| Compound | System | Theory | Result |
|---|---|---|---|
| layered hexagonal (held flat) GaN with Y on 8.33% of the cation sites | clamped to the wurtzite phase's (0001) plane at 0% biaxial strain, one quasi-random Ga44Y4N48 cell | r²SCAN+rVV10 | CN_eff(Ga) 3.1; average bond length lav of Ga 1.856 Å; CN_eff(Y) 4.3; average bond length lav of Y 2.181 Å; CN_eff(N) 2.9; average bond length lav of N 1.860 Å |
| B3-type GaN:Ti with cation-site occupancies of 12.5% Ti and 4.17% compensating vacancies | zero stress, one Ga40Ti6N48 special quasirandom structure (SQS) | r²SCAN+rVV10 | CN_eff(Ga) 4.0; average bond length lav of Ga 1.944 Å; CN_eff(Ti) 3.9; average bond length lav of Ti 1.912 Å; CN_eff(N) 3.8; average bond length lav of N 1.939 Å |
| wurtzite GaN alloyed with La at 4.17% of the cation sites | zero stress, one Ga46La2N48 special quasirandom structure (SQS) | r²SCAN+rVV10 | CN_eff(Ga) 4.0; average bond length lav of Ga 1.950 Å; CN_eff(La) 4.0; average bond length lav of La 2.312 Å; CN_eff(N) 3.9; average bond length lav of N 1.952 Å |
| In-substituted GaN in the zinc blende structure, with an In cation site fraction of 33.3% | zero stress, one Ga32In16N48 special quasirandom structure (SQS) | r²SCAN+rVV10 | CN_eff(Ga) 4.0; average bond length lav of Ga 1.959 Å; CN_eff(In) 4.0; average bond length lav of In 2.133 Å; CN_eff(N) 3.8; average bond length lav of N 1.999 Å |
| zinc blende GaN with Si on 18.8% of the cation sites and compensating vacancies on 6.25% of the cation sites | stress-free, one quasi-random Ga36Si9N48 cell | r²SCAN+rVV10 | CN_eff(Ga) 3.9; average bond length lav of Ga 1.934 Å; CN_eff(Si) 3.8; average bond length lav of Si 1.756 Å; CN_eff(N) 3.6; average bond length lav of N 1.883 Å |
| zinc blende GaN with In on 25% of the cation sites | stress-free, one quasi-random Ga36In12N48 cell | r²SCAN+rVV10 | CN_eff(Ga) 4.0; average bond length lav of Ga 1.957 Å; CN_eff(In) 4.0; average bond length lav of In 2.126 Å; CN_eff(N) 3.8; average bond length lav of N 1.984 Å |
| tetragonal P42/nmc ZrO2 with Ga substituting 6.25% of the cation sites and charge-compensating vacancies on 1.56% of the O sites | zero stress, one Zr30Ga2O63 special quasirandom structure (SQS) | r²SCAN+rVV10 | CN_eff(Ga) 4.0; average bond length lav of Ga 1.893 Å; CN_eff(Zr) 6.6; average bond length lav of Zr 2.148 Å; CN_eff(O) 3.2; average bond length lav of O 2.130 Å |
| Sb-substituted GaN in the zinc blende structure, with a Sb cation site fraction of 4.17% | zero stress, one Ga46Sb2N48 special quasirandom structure (SQS) | r²SCAN+rVV10 | CN_eff(Ga) 4.0; average bond length lav of Ga 1.950 Å; CN_eff(Sb) 4.0; average bond length lav of Sb 2.172 Å; CN_eff(N) 3.9; average bond length lav of N 1.954 Å |
| rock salt Ga0.75Sc0.25N with Gd on 12.5% of the cation sites | stress-free, one quasi-random Ga30Sc12Gd6N48 cell | r²SCAN+rVV10 | CN_eff(Ga) 4.8; average bond length lav of Ga 2.084 Å; CN_eff(Sc) 5.7; average bond length lav of Sc 2.212 Å; CN_eff(Gd) 5.7; average bond length lav of Gd 2.363 Å |
| wurtzite GaN alloyed with B at 16.7% of the cation sites | (0001) thin film under 0% biaxial strain, one quasirandom Ga40B8N48 supercell | r²SCAN+rVV10 | CN_eff(Ga) 4.0; average bond length lav of Ga 1.934 Å; CN_eff(B) 3.8; average bond length lav of B 1.625 Å; CN_eff(N) 3.4; average bond length lav of N 1.828 Å |
| wurtzite GaN with Nd on 8.33% of the cation sites | stress-free, one quasi-random Ga44Nd4N48 cell | r²SCAN+rVV10 | CN_eff(Ga) 4.0; average bond length lav of Ga 1.954 Å; CN_eff(Nd) 4.0; average bond length lav of Nd 2.282 Å; CN_eff(N) 3.8; average bond length lav of N 1.961 Å |
| wurtzite GaN alloyed with In at 41.7% of the cation sites | zero stress, one Ga28In20N48 special quasirandom structure (SQS) | r²SCAN+rVV10 | CN_eff(Ga) 4.0; average bond length lav of Ga 1.965 Å; CN_eff(In) 4.0; average bond length lav of In 2.133 Å; CN_eff(N) 3.8; average bond length lav of N 2.016 Å |
| wurtzite GaN co-doped with Zn (8.33% of cation sites) and Nb (4.17% of cation sites) | zero stress, one Ga42Zn4Nb2N48 special quasirandom structure (SQS) | r²SCAN+rVV10 | CN_eff(Ga) 4.0; average bond length lav of Ga 1.945 Å; CN_eff(Zn) 4.0; average bond length lav of Zn 2.019 Å; CN_eff(Nb) 3.9; average bond length lav of Nb 1.946 Å |
| zinc blende GaN with Sr on 12.5% of the cation sites and Ti on 12.5% of the cation sites | stress-free, one quasi-random Ga36Sr6Ti6N48 cell | r²SCAN+rVV10 | CN_eff(Ga) 3.9; average bond length lav of Ga 1.962 Å; CN_eff(Ti) 3.9; average bond length lav of Ti 1.925 Å; CN_eff(Sr) 4.0; average bond length lav of Sr 2.384 Å |
| NaCl-type Ga0.75Sc0.25N with Lu substituting 4.17% of the cations | zero stress, one Ga34Sc12Lu2N48 special quasirandom structure (SQS) | r²SCAN+rVV10 | CN_eff(Ga) 5.9; average bond length lav of Ga 2.133 Å; CN_eff(Sc) 5.9; average bond length lav of Sc 2.196 Å; CN_eff(Lu) 6.0; average bond length lav of Lu 2.238 Å |
| zinc-blende phase of GaN in which magnesium substitutes for 2.08% of the cations and oxygen for 2.08% of the anions | zero stress, one Ga47MgN47O special quasirandom structure (SQS) | r²SCAN+rVV10 | CN_eff(Ga) 4.0; average bond length lav of Ga 1.943 Å; CN_eff(Mg) 4.0; average bond length lav of Mg 2.022 Å; CN_eff(N) 4.0; average bond length lav of N 1.944 Å |